1. C4H12FeN10S4 (space group P-1): r²SCAN+rVV10 mean Bader charge (Fe) 1.17 e, mean Bader charge (C) 0.73 e, mean Bader charge (N) -0.95 e, mean Bader charge (H) 0.45 e, mean Bader charge (S) 0.01 e
2. SrLaRh5As2 (space group P4/mmm, no. 123): r2SCAN meta-GGA mean Bader charge (Sr) 1.43 e, mean Bader charge (La) 1.42 e, mean Bader charge (Rh) -0.49 e, mean Bader charge (As) -0.21 e
3. CaMgF4 (space group Cmc2_1, no. 36): r2SCAN meta-GGA mean Bader charge (Ca) 1.72 e, mean Bader charge (Mg) 1.79 e, mean Bader charge (F) -0.88 e
4. LaAsP4 (space group P2_1/m, no. 11): r2SCAN meta-GGA mean Bader charge (La) 1.78 e, mean Bader charge (As) -0.37 e, mean Bader charge (P) -0.35 e
5. Cr(PO4)F (space group P-1, no. 2): r²SCAN+U mean Bader charge (Cr) 2.24 e, mean Bader charge (P) 3.90 e, mean Bader charge (O) -1.37 e, mean Bader charge (F) -0.67 e
6. CaPt2Al3 (space group P6/mmm, no. 191): r2SCAN meta-GGA mean Bader charge (Ca) 1.42 e, mean Bader charge (Pt) -3.11 e, mean Bader charge (Al) 1.60 e
7. Mo2CoPt (space group Pmmm, no. 47): r2SCAN meta-GGA mean Bader charge (Mo) 0.60 e, mean Bader charge (Co) -0.16 e, mean Bader charge (Pt) -1.05 e
8. GeAs2 (space group Pbam, no. 55): r²SCAN+rVV10 mean Bader charge (Ge) 0.41 e, mean Bader charge (As) -0.20 e
9. YMgRhSi2 (space group C2/m, no. 12): r2SCAN meta-GGA mean Bader charge (Y) 1.65 e, mean Bader charge (Mg) 1.56 e, mean Bader charge (Rh) -1.37 e, mean Bader charge (Si) -0.92 e
10. CsLiPbBr4 (space group P21/m): r²SCAN+rVV10 mean Bader charge (Cs) 0.86 e, mean Bader charge (Li) 0.88 e, mean Bader charge (Pb) 1.23 e, mean Bader charge (Br) -0.74 e
11. RbMo6Se7 (space group R-3, no. 148): r2SCAN meta-GGA mean Bader charge (Rb) 0.86 e, mean Bader charge (Mo) 0.76 e, mean Bader charge (Se) -0.78 e
12. Mg3(BO3)2 (space group Pnnm): r2SCAN meta-GGA mean Bader charge (Mg) 1.77 e, mean Bader charge (B) 2.41 e, mean Bader charge (O) -1.69 e